Computed values

r²SCAN with HSE06 band edges predicts that SiGe (001) contacted by WIr3 (remark: this method failed its lab check) has an electron barrier of 0.89 eV and a hole barrier of 0.14 eV. r2SCAN predicts that 6H-SiC (0001) contacted by IrTe2 has an interface energy of 1.02 J/m². r²SCAN+rVV10 predicts that C2/m NbTe2(20-1) on P42/mnm RuO2(100) has a work of separation of 0.34 J/m², a shortest distance across of 2.79 Å and a contact potential of -0.83 eV. r2SCAN predicts that SiGe (110) contacted by YZn12 has an interface energy of 0.84 J/m². r²SCAN with HSE06 band edges gives PdSn on BAs(110) (remark: this method failed its lab check) an electron barrier of 1.41 eV and a hole barrier of 0.35 eV. r²SCAN+rVV10 predicts that tetragonal LaOBr (001) on top of cubic TiC (100) (remark: an idealized interface; this method failed its lab check) has an inverse interface capacitance with frozen ions of 7.1 m²/F and an added equivalent oxide thickness with frozen ions of 2.5 Å. r²SCAN+rVV10 with HSE06 band edges gives cubic SrTiO3 (110) on a rhombohedral RbIO3 (11-20) substrate a valence offset (film less substrate) of -0.06 eV and a conduction offset (film less substrate) of -0.31 eV. r2SCAN predicts that AlN (10-10) contacted by WSi2 has an interface energy of 2.70 J/m².